{"compound": "single gas-phase pair of neutral He and Tc atoms", "system": "lowest electronic state found, relative to the separate atoms", "method": "scalar-relativistic Hartree-Fock", "remark": "not checked against measurements", "interaction energy at a separation of 2.2 Å [eV]": 0.723, "interaction energy at a separation of 2.4 Å [eV]": 0.496, "interaction energy at a separation of 2.6 Å [eV]": 0.337}
{"compound": "[Al(OH)₃(H₂O)₂](aq)", "system": "trigonal bipyramidal, singlet", "method": "ωB97M-V/SMD//B3LYP-D4 with no outer waters", "HOMO energy [eV]": -10.375, "LUMO level (possibly a diffuse orbital) [eV]": 0.521, "solvation free energy (continuum model) [kJ/mol]": -147.7, "total dipole moment [D]": 3.10}
{"compound": "HfCp2Me2 adsorbed on TiN(111), with a full layer of O in the places of the next N", "system": "coverage 1.08 per nm², intact", "method": "vdW-DF2", "remark": "not checked against measurements; an idealized termination; a bond of the surface opens", "adsorption energy, defined as E(adsorbate/surface) − E(surface) − E(free adsorbate) [eV]": -1.07}
{"compound": "aqueous oxidation of the Si-Si bond of SiH2(OH)-Si(GeH3)3 (a cluster model of SiGe) by HO2⁻", "system": "3 further explicit waters, etchant at 1 mol/L, multistep oxidation", "method": "r²SCAN-D4/SMD//B3LYP-D4", "remark": "this method missed its lab check", "relative Gibbs energy of the pre-reactive complex (25 °C, separated reactants as zero) [kJ/mol]": -15.3, "Gibbs free energy of the first transition state (Si-O bond formation) relative to the separated reactants at 25 °C [kJ/mol]": 17.9, "free energy ΔG of the reaction intermediate referenced to infinitely separated reactants (adduct, 25 °C) [kJ/mol]": -3.5, "relative Gibbs energy of TS2 at 25 °C (forming Si-O, breaking Si-Si and O-O, transferring H, separated reactants = 0) [kJ/mol]": -18.8, "G_rel of the product complex (25 °C, reference: infinitely separated reactants) [kJ/mol]": -506.2}
{"compound": "AlN", "system": "Mo at the Al position, charge +1, 2 unpaired electrons, no free-carrier scattering, 1e20 defects/cm³, averaged over directions", "method": "HSE06 (partly with r²SCAN force constants) + T-matrix and Boltzmann transport", "remark": "the same calculation in r2SCAN missed its lab check on dopants that give free carriers; the defect's scattering is probably a little low; leaves out scattering by the defect's spin or reorientation", "κ_ph at 300 K for a 20 nm phonon-boundary scattering length [W m⁻¹ K⁻¹]": 28.9, "κ_ph at 300 K for a 100 nm phonon-boundary scattering length [W m⁻¹ K⁻¹]": 58.3, "κ_ph at 300 K for a 1000 nm phonon-boundary scattering length [W m⁻¹ K⁻¹]": 88.2}
{"compound": "the gas-phase ligand exchange SiCl4 + SiH4 → SiHCl3 + SiH3Cl", "method": "PBE0-D3(BJ)//ωB97X-D3(BJ)", "remark": "not checked against measurements", "enthalpy of reaction at 298 K [kJ/mol]": 0.6}
{"compound": "α-Ga₂O₃", "system": "interstitial Cr atom, in the growth that favours it most, with chemical potentials relative to the elements of -1.13 eV for Cr", "method": "r²SCAN with HSE06 band edges", "remark": "a lower state may be missing; an unsure finite-size correction; not checked against measurements", "defect formation energy of the +6 charge state for E_F at the valence band edge [eV]": -8.58, "defect formation energy of the +5 charge state for E_F at the valence band edge [eV]": -8.32, "defect formation energy of the +4 charge state for E_F at the valence band edge [eV]": -7.92, "defect formation energy of the +3 charge state for E_F at the valence band edge [eV]": -7.04, "defect formation enthalpy with the Fermi energy at midgap [eV]": -0.08}
{"compound": "InGaZnO₄ (amorphous, quench rate = 3 K/ps)", "system": "Ga atom (bonded to 4 O at 1.82 to 1.94 Å), defect-free, quenched sample 1", "method": "HSE06 on r²SCAN geometries", "remark": "such values missed their lab check; a learned potential made the glass", "⁷¹Ga C_Q [MHz]": 20.1}
{"compound": "amorphous Al2O3 with 7.2 OH per nm²", "system": "reaction Mo(CO)6 → Mo(CO)5* + CO at a full inhibitor layer of (dimethylamino)trimethylsilane (bound by SiMe3(NMe2) + H* → SiC3H9* + C2H7N; 2.7 per nm²), 1.11 nm² cell, gas at 10 Pa", "method": "transition-state theory on optB88-vdW//r²SCAN+rVV10", "remark": "not checked against measurements; from a constrained structure, not a true saddle; one patch of a glass that a learned potential made; the separated products may be too high; the slab has a lower form; with estimated vibrations", "log₁₀ of the net reaction rate per surface site (s⁻¹) at 150 °C, side reactions ignored": -17.5, "log₁₀ of the net reaction rate per surface site (s⁻¹) at 250 °C, side reactions ignored": -14.2, "log₁₀ of the net reaction rate per surface site (s⁻¹) at 350 °C, side reactions ignored": -11.9}
{"compound": "wurtzite AlN containing 8.33 at.% dysprosium relative to total cations", "system": "stress-free, one quasi-random Al44Dy4N48 cell", "method": "r²SCAN+rVV10", "effective coordination of Al atoms": 4.0, "mean interatomic distance from Al to its bonded neighbors [Å]": 1.899, "effective coordination of Dy atoms": 4.1, "mean interatomic distance from Dy to its bonded neighbors [Å]": 2.195, "effective coordination of N atoms": 3.8, "mean interatomic distance from N to its bonded neighbors [Å]": 1.906}
{"compound": "bare NiSi(010), in the setting Pnma, whose b is the shortest axis", "system": "Cl atom (bonded to Ta; Cl-Ta 2.27 Å) of intact adsorbed TaCl5, coverage 0.89 per nm²", "method": "PBEsol ΔSCF on r²SCAN+rVV10 geometries", "remark": "its lab check passed, but had no case like this; the thin slab distorts; the surface is metastable, as it has a lower form; at best metastable, as a reacted form is lower", "BE(Cl 2p3/2) relative to the Fermi edge with single-line experimental calibration [eV]": 198.95}
{"compound": "a-In–Ga–Zn–O with cation ratio In:Ga:Zn = 1:3:2", "system": "O atom (bonded to 1 In, 1 Ga and 1 Zn; 3.21 Å from the defect) at interstitial H (charge -1; as H on metal; nearest metals In at 1.8 Å, Zn at 2.2 Å, Zn at 2.9 Å, Zn at 2.9 Å and Ga at 3.1 Å)", "method": "DFT-r2SCAN", "remark": "such values missed their lab check; a learned potential made the glass; usually not the lowest form at this charge; includes a lasting rearrangement of the glass", "¹⁷O QCC (C_Q) [MHz]": 5.34, "η (EFG)": 0.14}
{"compound": "Si(001)-2x1:H containing one P atom in the subsurface position right below the reaction site", "system": "reaction GeH4(g) + H* → GeH3* + H2(g) (exchange with a surface group; the molecule's Ge atom gives one of its own H atoms to the leaving group, and takes the surface's) at a surface Si atom, 2.36 nm² cell", "method": "r²SCAN+rVV10", "remark": "other bonds change too; the product isn't quite the equation's", "zero-point vibrational energy (ZPVE) correction to the reaction energy between separated reactants and separated products [eV]": -0.17}
{"compound": "cubic CoAl", "space_group": "Pm-3m", "system": "free-standing (110) nanofilm (thickness 1.2 nm), 6 atomic layers, with 8.9 Cl atoms/nm² adsorbed in an ordered layer on the top face", "method": "r²SCAN on rescaled PBEsol geometries", "remark": "not checked against measurements; the adsorbed atoms are so close that they probably repel and overlap", "adsorption energy per Cl atom relative to ½ Cl₂ (negative = bound, no ZPE) [eV]": -1.83}
{"compound": "pristine Cu(111)", "system": "reaction RuO4 → RuO3* + O* at a full inhibitor layer of pyrrole (bound by pyrrole → C4H4N* + ½ H2; 4.0 per nm²), 1.48 nm² cell", "method": "r²SCAN+rVV10", "remark": "the inhibitors move aside, over an unknown barrier", "partial charge of the reacting Cu atom at the transition state from Bader analysis [e]": 0.19, "partial charge of the reacting Ru atom at the transition state from Bader analysis [e]": 1.54, "partial charge of the reacting O atom at the transition state from Bader analysis [e]": -1.04}
{"compound": "(001)Si/SiO₂ structure (model no. 3)", "system": "O atom (bonded to 2 Si at 1.65 to 1.66 Å with an angle of 156°; 1.9 Å from the defect's centre; at the interface) at a Si vacancy (charge 0; 0.6 Å into the Si from the interface) in a stack", "method": "DFT-HSE06", "remark": "one small model of the interface; includes a wider rearrangement of the stack; atoms move off their sites", "IAO-derived net atomic charge q(O) in the ground state [e]": -0.89}
{"compound": "the aqueous conversion of [WO3(OH)]⁻ (tetrahedral, singlet) to [WO2(OH)3(H2O)]⁻ (octahedral, singlet)", "system": "balanced by liquid water", "method": "r²SCAN-D4/SMD//B3LYP-D4 with no outer waters", "remark": "not checked against measurements", "standard-state Gibbs free energy change (25 °C) [kJ/mol]": 26.9}
{"compound": "the gas-phase reaction Si(iPr)(OMe)3 → SiH(OMe)3 + propene", "method": "CCSD(T)//PBE0-D3(BJ)", "remark": "not checked against measurements", "reaction enthalpy at 298 K [kJ/mol]": 118.1}
{"compound": "amorphous In-Zn oxide (In:Zn = 5:1)", "system": "O atom (bonded to 3 In and 1 Zn; 3.92 Å from the defect) at interstitial H (charge -1; as H on metal; nearest metals In at 1.9 Å, In at 1.9 Å, Zn at 2.8 Å, Zn at 2.9 Å and In at 3.1 Å)", "method": "HSE06 on r²SCAN geometries", "remark": "such values missed their lab check; a learned potential made the glass; usually not the lowest form at this charge; includes a lasting rearrangement of the glass; the sign means little, as η is near 1", "¹⁷O QCC (C_Q) [MHz]": 1.52}
{"compound": "gas-phase dissociative ionization e⁻ + RhCp(CO)(CNMe) → Rh(CO)(CNMe) + Cp⁺ + 2 e⁻", "system": "CNMe: methyl isocyanide", "method": "r²SCAN-D4//ωB97X-D3(BJ)", "remark": "not checked against measurements", "thermochemical reaction threshold ΔE(0 K) [eV]": 11.84}
{"compound": "the gas-phase dissociation SnH2(CO)⁺ → SnH(CO)⁺ + H", "method": "ωB97M-V//ωB97X-D3(BJ)", "remark": "not checked against measurements", "D(0 K) [eV]": 1.45}
{"compound": "wurtzite Al₀.₆₇Sc₀.₃₃N(0001) thin-film capacitor with its top and bottom Rh(110) electrodes shorted together", "system": "8 cation planes thick, ordered alloy with zigzag chains of the rarer cation, fcc Rh strained to fit the film, abrupt single-domain model", "method": "LDA on r²SCAN+rVV10 geometries", "remark": "the same calculation in HSE06 missed its lab check; the electrode is strained by up to 5.0%", "electron Schottky barrier height with polarization pointing away from the interface [eV]": 1.56, "Schottky barrier for electrons Φ_Bn (P toward the contact) [eV]": 0.73, "hole barrier Φ_h at the interface with negative bound polarization charge [eV]": 0.95, "hole Schottky barrier height with polarization pointing toward the interface [eV]": 1.78}
{"compound": "the reaction cyclo[CH2CH2CH2CHCHCH]* → chd* + H* on Si-terminated tetragonal MoSi2(112)", "system": "chd: 1,3-cyclohexadiene", "method": "harmonic transition-state theory on RPBE//rev-vdW-DF2", "remark": "the barrier may be too low, as DFT didn't follow the whole path", "log10 k_f(200 °C) in s⁻¹": 6.4, "log10 k_f(300 °C) in s⁻¹": 7.8, "log10 k_f(400 °C) in s⁻¹": 8.7, "log10 of the reverse rate coefficient in s⁻¹ per surface site at 300 °C, for unit coverages of the reacting species": 4.4}
{"compound": "ZnO in the wurtzite structure", "system": "(0001) film at -3% biaxial strain", "method": "G0W0@r²SCAN on r²SCAN+rVV10 geometries", "remark": "the same calculation in HSE06 missed its lab check; an electronic state is unsure", "theoretical band gap E_g [eV]": 3.05}
{"compound": "second intermediate in the aqueous cleavage of the Sn-O bond of Sn(OH)3-OGa(OH)2(H2O) (a cluster model of an oxide of In, Ga, Zn or Sn, such as IGZO or ITO) by H3PO4", "system": "3 further explicit waters, etchant at 1 mol/L, a path on which the metal first binds the new group; at this point: with the bond whole and a new group other than water on the metal", "method": "B3LYP-D4/C-PCM", "Sn(central)–O(leaving) bond length [Å]": 2.143}
{"compound": "N on O's site in amorphous In-Zn oxide (In:Zn = 2:1)", "system": "at an O site originally bonded to In at 2.05 Å, In at 2.10 Å, In at 2.20 Å, In at 2.34 Å, Fermi level at the conduction band minimum, against ½N2 and ½O2", "method": "DFT-r2SCAN", "remark": "a learned potential made the glass; not checked against measurements, and a related check on crystals missed; one site in one model", "E_form, charge state +1 [eV]": 4.65}
{"compound": "6.25 cat.% Y-doped tetragonal (P42/nmc) ZrO₂ with charge-compensating vacancies on 1.56% of the oxygen sites and the dopants filling consecutive cation planes perpendicular to the c axis of the polar phase", "system": "stress-free, Zr30Y2O63 cell", "method": "r²SCAN+rVV10", "average QTAIM atomic charge of Y [e]": 2.26, "average QTAIM atomic charge of Zr [e]": 2.70, "average QTAIM atomic charge of O [e]": -1.36}
{"compound": "native cobalt oxide, modelled as wurtzite CoO(0001) with 5.7 bridging OH/nm²", "system": "reaction [C4H9S]* + Ru(EtCp)2 → EtCp* + [C4H9S]Ru(EtCp) (Ru(EtCp)2 = bis(ethylcyclopentadienyl)ruthenium) at a full inhibitor layer of butanethiol (bound by BuSH + OH* → C4H9S* + H2O; 5.7 per nm²), 1.40 nm² cell, gas at 10 Pa", "method": "transition-state theory on optB88-vdW//r²SCAN+rVV10", "remark": "not checked against measurements; a structure isn't fully relaxed; from a constrained structure, not a true saddle; this method nearly closes the oxide's gap; with estimated vibrations", "log k (base 10, k in s⁻¹) for the surface reaction from the adsorbed state at 250 °C": -80.9}
{"compound": "gas-phase reaction BiMe2(NEt2) → BiMe2 + NEt2", "method": "PBE0-D3(BJ)", "remark": "not checked against measurements", "bond-breaking enthalpy at 298 K [kJ/mol]": 164.1, "reaction entropy at a temperature of 298 K and a pressure of 1 bar [J/(mol K)]": 191}
{"compound": "pristine TiN(100) compared to amorphous Si₃N₄ bearing NH₂ (4.3 nm⁻²) and NH (4.3 nm⁻²)", "system": "initial uptake of tricarbonyl(trimethylenemethane)ruthenium after the inhibitor ethanol (100 Pa; a full layer wherever it stays), precursor at 10 Pa", "method": "transition-state theory on r²SCAN+rVV10 (no better than guessing on published processes)", "remark": "this method missed its lab check on sticking probabilities; first steps on ideal surfaces, not a film's selectivity; one patch of a glass that a learned potential made; the limits are for a further step that takes 1 s or no time; the slab has a lower form; this approach missed its lab check on selectivity; uptake on Si3N4 is rough; uptake on TiN(100) may be too low", "lower limit of log10(uptake rate on TiN(100) / uptake rate on Si₃N₄) at 150 °C": -20.4, "lower limit of log10(uptake rate on TiN(100) / uptake rate on Si₃N₄) at 250 °C": -17.3, "lower limit of log10(uptake rate on TiN(100) / uptake rate on Si₃N₄) at 350 °C": -16.4, "upper limit of the common logarithm of the ratio of the uptake rate on the (100) surface of TiN to that on Si₃N₄ at 150 °C": -16.3, "upper limit of the common logarithm of the ratio of the uptake rate on the (100) surface of TiN to that on Si₃N₄ at 250 °C": -12.2, "upper limit of the common logarithm of the ratio of the uptake rate on the (100) surface of TiN to that on Si₃N₄ at 350 °C": -10.2}
{"compound": "H loss from cyclo[CH₂CH₂CH₂CH₂CH₂]* to the surface, giving cyclo[CH₂CH₂CH₂CH₂CH]* + H*, on Hf/N-terminated HfN(100)", "method": "RPBE//rev-vdW-DF2", "remark": "not checked against measurements; the program warned about an electronic state", "reaction energy with each species adsorbed separately [eV]": -0.16}
{"compound": "gaseous Ru(OAc)2", "system": "name: bis(acetato)ruthenium", "method": "ωB97M-V without VV10//ωB97X-D3(BJ)", "remark": "not checked against measurements", "α_iso (static, electronic) [Å³]": 14.0}